First-principles data

Task: estimate the PET-OMat-S (machine-learned potential) result for Zr2PtSi2Ge (space group Pmn21).
Answer: bulk modulus B<sub>0</sub> 145 GPa

Task: estimate the r²SCAN result for MoO3 (space group P4/nmm) (remark: doubtful: two programs disagree under PBEsol).
Answer: bulk modulus B<sub>0</sub> 114 GPa

Task: estimate the r²SCAN result for monoclinic Al<sub>3</sub>BAsP<sub>3</sub> (space group #8).
Answer: bulk modulus B<sub>0</sub> 97 GPa

Task: estimate the PBEsol result for cubic Sr<sub>3</sub>Ru<sub>4</sub>Sn<sub>4</sub> (space group #217).
Answer: bulk modulus B<sub>0</sub> 92 GPa

Q: What does optB88-vdW give for PtGe2 (space group Fm-3m)?
A: The bulk modulus B<sub>0</sub> is 102 GPa.

Task: estimate the r²SCAN result for monoclinic ordered BaMgSi<sub>0.75</sub>Ge<sub>0.25</sub> (space group #6).
Answer: bulk modulus B<sub>0</sub> 35 GPa

Task: estimate the PBEsol result for NbV5Ni2 (space group P-4m2).
Answer: bulk modulus B<sub>0</sub> 212 GPa

Q: What does r²SCAN give for Nb3Se12I (space group P4/mnc)?
A: The bulk modulus B<sub>0</sub> is 18 GPa.

Q: What does PBEsol give for triclinic ordered SbTeSe<sub>0.5</sub>S<sub>0.5</sub> (space group #2)?
A: The bulk modulus B<sub>0</sub> is 22 GPa.

Task: estimate the PBEsol result for orthorhombic ordered Hf<sub>0.75</sub>Ti<sub>0.25</sub>O<sub>2</sub> (space group #71).
Answer: bulk modulus B<sub>0</sub> 221 GPa

Q: What does PBEsol give for tetragonal ScV<sub>4</sub>Ru<sub>5</sub> (space group #123)?
A: The bulk modulus B<sub>0</sub> is 240 GPa.

Task: estimate the HSE06 result for CsRb2Au3As2 (space group R-3m).
Answer: bulk modulus B<sub>0</sub> 19 GPa

Q: What does PBEsol give for monoclinic Pb<sub>4</sub>SnS<sub>2</sub>Se<sub>3</sub> (space group #8) (remark: doubtful: it relaxed to a cell whose proportions differ from the given one's by over 8%)?
A: The bulk modulus B<sub>0</sub> is 56 GPa.

Q: What does r²SCAN give for TiV5Pt2 (space group P-4m2)?
A: The bulk modulus B<sub>0</sub> is 225 GPa.

Q: What does SevenNet-l3i5 (machine-learned potential) give for monoclinic V<sub>2</sub>MnPd<sub>8</sub> (space group #12)?
A: The bulk modulus B<sub>0</sub> is 139 GPa.

Q: What does r²SCAN give for tetragonal BaRuP (space group #129)?
A: The bulk modulus B<sub>0</sub> is 39 GPa.

Task: estimate the LDA result for Ga4SeS3 (space group Cm).
Answer: bulk modulus B<sub>0</sub> 36 GPa

Q: What does SevenNet-0 (machine-learned potential) give for rhombohedral K<sub>2</sub>HF (space group #166)?
A: The bulk modulus B<sub>0</sub> is 28 GPa.

Task: estimate the PET-OMat-S (machine-learned potential) result for orthorhombic Ti<sub>2</sub>Ta<sub>2</sub>Pt<sub>4</sub>Al<sub>5</sub>Cu<sub>3</sub> (space group #42).
Answer: bulk modulus B<sub>0</sub> 156 GPa

Q: What does PBEsol give for trigonal Mo<sub>5</sub>Cr<sub>3</sub>N<sub>8</sub> (space group #156)?
A: The bulk modulus B<sub>0</sub> is 377 GPa.

Q: What does SevenNet-l3i5 (machine-learned potential) give for tetragonal Fe<sub>9</sub>Se<sub>4</sub>S<sub>4</sub> (space group #139)?
A: The bulk modulus B<sub>0</sub> is 100 GPa.

Task: estimate the PET-OMat-S (machine-learned potential) result for orthorhombic ordered Ta<sub>0.25</sub>Nb<sub>0.75</sub>Pt<sub>3</sub> (space group #42).
Answer: bulk modulus B<sub>0</sub> 249 GPa

Task: estimate the r²SCAN result for trigonal YSc<sub>2</sub>Ag<sub>3</sub>S<sub>6</sub> (space group #157).
Answer: bulk modulus B<sub>0</sub> 70 GPa

Task: estimate the r²SCAN result for monoclinic Ga2SeSTe (space group Cc, No. 9).
Answer: bulk modulus B<sub>0</sub> 30 GPa

Task: estimate the r²SCAN result for tetragonal Ta<sub>2</sub>IrRu<sub>5</sub>Si<sub>4</sub> (space group #139).
Answer: bulk modulus B<sub>0</sub> 278 GPa

Q: What does PET-OMat-S (machine-learned potential) give for Sc4RuZnGa2 (space group R-3m)?
A: The bulk modulus B<sub>0</sub> is 93 GPa.

Task: estimate the PET-OMAD-S (machine-learned potential) result for monoclinic ordered Ge<sub>0.5</sub>Sn<sub>0.5</sub>Se<sub>0.375</sub>S<sub>0.125</sub>Te<sub>0.5</sub> (space group #6).
Answer: bulk modulus B<sub>0</sub> 40 GPa

Task: estimate the HSE06 result for tetragonal MgSc<sub>2</sub>Pd<sub>3</sub> (space group #123).
Answer: bulk modulus B<sub>0</sub> 107 GPa

Task: estimate the PET-OMAD-S (machine-learned potential) result for rhombohedral Zr<sub>2</sub>Ta<sub>3</sub>C<sub>5</sub> (space group #166).
Answer: bulk modulus B<sub>0</sub> 268 GPa

Q: What does SevenNet-0 (machine-learned potential) give for Co4P4TeSe3 (space group Pc)?
A: The bulk modulus B<sub>0</sub> is 116 GPa.

Task: estimate the PBEsol result for tetragonal MgY<sub>2</sub>S<sub>3</sub> (space group #139).
Answer: bulk modulus B<sub>0</sub> 93 GPa

Task: estimate the PBEsol result for tetragonal VMo<sub>4</sub>Ir<sub>5</sub> (space group #123).
Answer: bulk modulus B<sub>0</sub> 331 GPa